Calculated properties

reaction Mo((CH3)3CN)2(N(CH3)2)2* → Mo((CH3)3CN)2(N(CH3)2)* + N(CH3)2* on Mo/Si-terminated tetragonal MoSi2(110); optB88-vdW//rev-vdW-DF2 (remark: the same calculation in rev-vdW-DF2 missed its lab check; only an estimate, as no saddle converged); intrinsic activation energy of the surface step, from the adsorbed reactant 0.56 eV; ETS relative to the gas-phase reactant -2.71 eV
monoclinic Al7BN8 (space group Cm), interstitial chromium atom, atomically ordered alloy; DD-RSH-CAM; nearest-neighbour Cr–N distance, charge state +3 1.94 Å; nearest-neighbour Cr–N distance, charge state +1 1.97 Å; nearest-neighbour Cr–B distance, charge state 0 1.96 Å; nearest-neighbour Cr–B distance, charge state -1 1.90 Å; nearest-neighbour Cr–B distance, charge state -2 1.90 Å; nearest-neighbour Cr–B distance, charge state -3 1.88 Å
diffusion of the pair of substitutional Cu and a vacancy on Al sites along the Σ3 (112)[1-10] symmetric tilt grain boundary in L12 Al3Sc; GGA-PBEsol (remark: not checked against measurements); migration energy along [1-10] 0.83 eV; migration energy along [11-1] 1.17 eV; migration barrier along the easiest direction, referenced to bulk -0.33 eV; migration barrier in the easiest direction minus the bulk's, plus the segregation energy -0.59 eV
aqueous H2O2 + NH3 oxidation of the Ge–H bond of GeH3-H, 3 more explicit waters, c(etchant) = 1 mol/L, etchant preassembled, oxidation in one step; DLPNO-CCSD(T)/CBS//B3LYP-D4 plus ωB97M-V/SMD solvation (remark: this method missed its lab check; the change with temperature is unreliable; B3LYP-D4 and ωB97M-V disagree, so the saddle may be misplaced; ωB97M-V's barriers for Ge and SiGe are far above those from measured etch rates); base-10 logarithm of the per-bond Eyring rate in s⁻¹ at 80 °C and a pre-associated etchant concentration of 1 mol L⁻¹ -9.3
Al(CH3O)I* → Al(CH3O)* + I* on D0₂₃-ZrAl3(110), Al-terminated; rev-vdW-DF2 (remark: this method missed its lab check); intrinsic activation energy of the surface step, from the adsorbed reactant 0.44 eV
free-standing 2H-WSe2 monolayer with As at the W site; rev-vdW-DF2 (remark: a lower bound, as the guest's own compounds aren't counted; not checked against measurements); ΔHf(q = 0), W-rich, As referenced to its elemental solid 4.21 eV; ΔHf(q = 0), Se-rich, As referenced to its elemental solid 2.73 eV
ordered Hf0.5Zr0.5O2 (space group Pc), complex of a substitutional scandium impurity at the hafnium site and a substitutional tungsten impurity at the hafnium site, polar orthorhombic phase, Hf and Zr in alternate (001) planes, charge 0, spin 1/2, about C1 symmetry, nucleus: Sc with 7 O at 2.06 to 2.49 Å, part of the defect, 3.57 Å from the atom with the most spin; HSE; site spin magnetisation (Voronoi-cell integration) 0.001 electrons; d-projected spin magnetization within the atom's PAW sphere 0.001 electrons
a-In–Ga–Zn–O with cation ratio In:Ga:Zn = 10:1:1, O atom (bonded to 3 In and 1 Zn; to 4 In without the defect; 3.85 Å from the defect) at an O vacancy holding two H (charge +2; as one H on metal and a hydroxyl; the missing O was bonded to 3 In and 1 Ga; nearest metals Ga at 1.8 Å, In at 2.2 Å, In at 2.5 Å, In at 2.8 Å and In at 3.6 Å); r²SCAN (remark: such values missed their lab check; a learned potential made the glass; includes a lasting rearrangement of the glass); ¹⁷O QCC (C_Q) -2.15 MHz; asymmetry ηQ of the quadrupole coupling tensor 0.50